DFT results

tetragonal Hf2Ni9Cu (space group P4/mmm, no. 123) by r2SCAN meta-GGA => states at the Fermi level 0.54 per eV per atom